Computed values

NH2/H-terminated AlN(10-10) (one NH2 on each surface Al, one H on each surface N), band of the rock of NH2 bonded to Al (2 modes per cell) at the reacting site before the step N-H* + SiMe3(NMe2) → N-SiMe3* + HNMe2, 0.9 nm² cell | r²SCAN+rVV10 (remark: less sure, as it couples to atoms that were held) | harmonic wavenumber of the band's lowest mode: 729 cm-1 | harmonic wavenumber of the band's highest mode: 753 cm-1
W adatom on Si/W-terminated W5Si3-type W5Si3(101), ideal cut | RPBE (remark: the same calculation in r2SCAN missed its lab check on pure metals' adatoms; its lowest form is W on Si's site plus Si adatom; a lower path may exist; uses lower magnetic states in which it wasn't relaxed; another, rearranged cut of this plane is lower; this ideal face wouldn't be stable in equilibrium; the path runs obliquely to this direction) | migration barrier counted from the lowest metastable state on its path (across [-1-11]): 1.85 eV | saddle-point energy relative to the unreconstructed defect (across [-1-11]): 1.85 eV
an isolated pair of neutral Se and Pd atoms, lowest electronic state found, classical scattering by the repulsive part of the potential, by centre-of-mass energy | scalar-relativistic LDA (remark: not checked against measurements) | momentum-transfer cross section (at 100 eV): 4.39 Å² | momentum-transfer cross section (at 300 eV): 2.90 Å² | momentum-transfer cross section (at 1000 eV): 1.60 Å² | momentum-transfer cross section (at 3000 eV): 0.844 Å²
amorphous Al2O3 with a surface OH density of 7.2 nm⁻², C atom (bonded to 3 H and C; one of 3 alike) of intact adsorbed AlEt3, coverage 0.90 per nm² | HSE06 ΔSCF on r²SCAN+rVV10 geometries (remark: its lab check passed, but had no case like this; one small patch, and a learned potential made the glass; the surface is metastable, as it has a lower form) | core-level C 1s binding energy (from the vacuum level of the adsorbate-free surface, calibrated to one measured line): 289.01 eV
Si(CH3)3(OSiH3) + H2O → Si(OH)(CH3)3 + SiH3(OH) (in water), undissociated molecules at 1 mol/L in pure water, no explicit solvent | DLPNO-CCSD(T)/CBS//B3LYP-D4 plus ωB97M-V/SMD solvation (remark: checked against only a few measurements) | Gibbs energy of reaction at 25 °C: 9.7 kJ/mol
VSi2 (space group P6222), 0.2 at.% excess V | r²SCAN + dilute-defect thermodynamics (remark: this method missed its lab check on diffusion in compounds) | effective activation energy at 300 °C of diffusion by the Si vacancy, formation plus migration (along c): 2.28 eV | effective activation energy at 300 °C of diffusion by the Si interstitial, formation plus migration (along c): 6.10 eV | effective activation energy at 300 °C of diffusion by the V interstitial, formation plus migration (along c): 5.55 eV
Br atom elimination from GaBrI upon gas-phase electron capture to leave the GaI⁻ anion | ωB97M-V//ωB97X-D3(BJ) (remark: not checked against measurements) | thermochemical threshold energy at 0 K: 1.06 eV
N on O's site in amorphous In-Ga-Zn oxide (In:Ga:Zn = 2:1:2), at an O site originally bonded to Zn at 1.96 Å, In at 2.10 Å, In at 2.18 Å, In at 2.33 Å, Fermi level at the conduction band minimum, against ½N2 and ½O2 | DD-PBE0 (remark: a learned potential made the glass; not checked against measurements, and a related check on crystals missed; one site in one model; may include the glass's own relaxation) | formation energy (charge -1): 3.89 eV
clean Si(100)-p(2×2) with buckled dimers, band of the symmetric C-H stretch of CH3 bonded to C (4 modes per cell) at the reacting site after the step Hf(NEtMe)4 → Hf(NEtMe)3* + NEtMe*, 1.2 nm² cell | DFT (PBEsol) (remark: the product may have lower forms) | mean length of the stretching bonds: 1.105 Å
unpassivated, adsorbate-free Ge(001) surface, 2×1, reaction Al (second layer) + Ge (top layer) → Al (top layer) + Ge (second layer) (direct exchange between the top two layers; the two bonded atoms swap places directly, with no adatom or vacancy to help), 2.56 nm² cell | transition-state theory on r²SCAN+rVV10 (remark: not checked against measurements; its electronic state is in doubt) | log10 of the rate constant of crossing the barrier in s⁻¹ (300 °C): 1.6 | log10 of the rate constant of crossing the barrier in s⁻¹ (400 °C): 3.4 | log10 of the rate constant of crossing the barrier in s⁻¹ (500 °C): 4.8
amorphous indium gallium zinc oxide with an atomic ratio of In:Ga:Zn = 3:1:2, O atom (neighbours Zn at 1.95 Å (which has 4 O), Zn at 2.14 Å (4 O), In at 2.16 Å (5 O), In at 2.25 Å (5 O); 2.63 Å from the defect) at an O vacancy (charge 0; the missing O was bonded to 1 In and 3 Zn; nearest metals In at 1.7 Å, Zn at 2.0 Å, Zn at 2.3 Å, Zn at 2.5 Å and Zn at 3.4 Å) | r²SCAN ΔSCF (remark: not checked against measurements; a learned potential made the glass; it may ionize in a larger cell) | core-level O 1s binding-energy shift (relative to its element's mean in the defect-free film): -0.16 eV
methyl-terminated OSG (SiCOH) with Me/Si ≈ 0.67 (Si27C18O45H54 cell), reaction Si-CH3 + HCl → Si-Cl + CH4 of one molecule with one Si-CH3 bond, at one 1.84 Å bond picked as typical, with the attacked Si bonded to 3 O and 1 C, and the leaving C to 3 H and 1 Si at angles of 111°, 111° and 111° to the bond, in the product | r²SCAN+rVV10 (remark: the glass is a bond-switching model) | distance from the attacked Si to the molecule's Cl: 2.04 Å
dangling bond of N3≡Si• type near the Si3N4 interface with both polar faces of Al0.25Ga0.75N, 5.1 Å into the amorphous Si3N4 from interface 2, the N face, (000-1), of Al0.25Ga0.75N against Si3N4, total charge 0, reaction: Si-H + HF → Si-F + H2 | r2SCAN meta-GGA (remark: one path at one site in one model; only H's modes are counted; not checked against measurements) | zero-point correction to the forward barrier (with hydrogen): -0.127 eV | zero-point correction to the forward barrier (with deuterium): -0.090 eV | zero-point correction to the reverse barrier (with hydrogen): -0.093 eV | zero-point correction to the reverse barrier (with deuterium): -0.066 eV | zero-point correction to the reaction energy (with hydrogen): -0.034 eV | zero-point correction to the reaction energy (with deuterium): -0.024 eV
amorphous indium gallium zinc oxide with an atomic ratio of In:Ga:Zn = 4:1:1, In atom (neighbours O at 2.01, 2.06, 2.20, 2.22 and 2.36 Å; nearest metal In at 3.08 Å; 2.27 Å from the defect) at an O vacancy (charge +1; the missing O was bonded to 1 In, 1 Ga and 2 Zn; nearest metals Ga at 1.8 Å, In at 2.3 Å, Zn at 2.3 Å, Zn at 2.5 Å and Zn at 3.4 Å) | HSE06 on r²SCAN geometries (remark: not checked against measurements; a learned potential made the glass; it may ionize in a larger cell; this method's Ga and In couplings were 30 to 70% too small in two measured radicals; the isotropic part lacks core polarization; this form is never the stable one in HSE06) | isotropic ¹¹⁵In hyperfine coupling: 230 MHz | principal ¹¹⁵In hyperfine value (smallest in size): 207 MHz | principal ¹¹⁵In hyperfine value (middle in size): 210 MHz | principal ¹¹⁵In hyperfine value (largest in size): 274 MHz
gaseous SiI3OCH3, 10 Pa in 100 Pa of N2 | unimolecular rate theory on PBE0-D3(BJ) (remark: the same calculation in ωB97M-V missed its lab check on main-group rates) | log10 of an upper bound on the total one-step unimolecular decomposition rate in s⁻¹ (100 °C): -22.6 | log10 of an upper bound on the total one-step unimolecular decomposition rate in s⁻¹ (200 °C): -14.2 | log10 of an upper bound on the total one-step unimolecular decomposition rate in s⁻¹ (300 °C): -8.7 | log10 of an upper bound on the total one-step unimolecular decomposition rate in s⁻¹ (400 °C): -4.9 | temperature at which an upper bound on the total one-step unimolecular decomposition rate reaches 0.01 s⁻¹: 500 °C
gas-phase dissociative ionization e⁻ + RuMeCl → RuCl⁺ + CH3 + 2 e⁻ | B2GP-PLYP-D3(BJ)//ωB97X-D3(BJ) (remark: not checked against measurements; a ground state's spin is unsure) | thermochemical threshold energy at 0 K: 10.34 eV